r²SCAN run on Cd2TeO5 (C2/c), neutral O vacancy, O-rich finished: E_f = 1.90 eV
r²SCAN+rVV10 run on SnTa3S6 (No. 182) finished: ΔH_f = -1.15 eV/atom
r²SCAN run on Li2V2Mo3S10 (Cmcm) finished: Wulff-averaged surface energy = 0.57 J m-2, area fraction of the dominant facet family in the Wulff shape = 61 %, ECS flatness = 3.61, equilibrium crystal shape (ECS) elongation = 1.08, Wadell sphericity of the Wulff polyhedron = 0.71, energy of formation of a 5 nm nanocrystal = -1.043 eV/atom
RPBE run on (001) FeTi2N3 surface (No. 11) finished: energy of hydrogen adsorption with the revised Perdew–Burke–Ernzerhof (RPBE) functional = -0.38 eV, *OH adsorption energy ΔE from RPBE = 0.08 eV, RPBE adsorption energy of H relative to that of OH = -0.46 eV
DD-RSH-CAM with spin-orbit coupling run on Mg18GeSe6S13 (No. 148) finished: computed VBM–CBM gap = 3.12 eV
r²SCAN run on MgSc4HfN6 (No. 12), neutral V_N, nitrogen chemical potential at its upper limit finished: E_f = 3.49 eV
r²SCAN run on Co8Al7 (I4/mmm) (remark: the magnetic order is undecided) finished: largest atom-resolved magnetic moment = 1.73 μB, net magnetization = 0.00 T, abs((N_↑ − N_↓)/(N_↑ + N_↓)) at E_F = 0.00 %, energy of the lowest non-ferromagnetic order relative to the ferromagnetic state = -3 meV per magnetic atom
HSE06+D3 run on wurtzite ZnS (P63mc) finished: ΔH_f = -0.96 eV/atom [expt.: ZnS (phase not stated): formation enthalpy = -206 kJ/mol (298 K)]
r²SCAN run on NaCu5As2S8 (Pm) finished: cell volume per atom = 19.1 Å^3/atom
r²SCAN+rVV10 run on NaSc28As24Te8 (No. 164) finished: net spin moment = 0.00 μB per atom
r²SCAN run on ordered Sr1.5Ca0.5Nb2SiO7 (No. 4) finished: ion-clamped dielectric constant (r²SCAN) = 5.59
r²SCAN run on monoclinic BaCO3 finished: D_calc = 4.18 g cm⁻³, E_compound − E_competing phases = 15 meV/atom, E_coh per atom = 6.05 eV/atom [expt.: BaCO3 (Pnma): density = 4.3 g/cm³ (synthetic)]
RPBE run on (01-15) Cd2Al2C surface (No. 166) finished: energy of oxygen adsorption with the revised Perdew–Burke–Ernzerhof (RPBE) functional = -0.77 eV
HSE06 with spin-orbit coupling where it matters, at 300 K run on MgBe2Te3 (No. 36), carriers: holes finished: density of states effective mass of holes calculated with the HSE06 hybrid functional = 0.51 m₀
a learned potential, on a structure that the potential relaxed and DFT didn't run on CaMgHg2Te4 (No. 121) finished: MLIP-relaxed volume (no DFT relaxation) = 35.75 Å^3/atom, ΔE_f with both energy and relaxation from an ML potential instead of DFT = -0.723 eV/atom, ML-potential decomposition energy (negative if stable, structure relaxed by the potential and not by DFT) = 119 meV/atom
r²SCAN run on Ca2ZnGa (No. 26) finished: ΔH_f = -0.39 eV/atom
r²SCAN+rVV10 run on GeAs2O7 (No. 2) finished: cell volume per atom = 12.8 Å^3/atom
r²SCAN+rVV10 run on ordered Hg0.5Zn0.5Sn0.5Ge0.5P2 (No. 82) finished: G = 42 GPa, elastic modulus = 108 GPa
HSE run on LiGdHg10Se4S8 (P1) finished: computed VBM–CBM gap = 0.76 eV
r²SCAN+rVV10 run on V2SiS4 (No. 62) finished: cell volume per atom = 18.2 Å^3/atom
r²SCAN+U+rVV10 run on Li2Ni4O5 (No. 164) finished: Wulff-averaged surface energy = 0.97 J m-2, area fraction of the dominant facet family in the Wulff shape = 57 %, ECS flatness = 2.18, equilibrium crystal shape (ECS) elongation = 1, Wadell sphericity of the Wulff polyhedron = 0.76, energy of formation of a 5 nm nanocrystal = -1.354 eV/atom
r²SCAN run on KLi3Mg4V4Si16O48 (P-1) finished: bulk modulus B = 52 GPa
HSE run on ordered CaSn1.5Ge0.5P2 (No. 166) finished: computed VBM–CBM gap = 0.00 eV
G0W0 with spin-orbit coupling run on Sr11P6O2 (No. 5) finished: computed VBM–CBM gap = 2.18 eV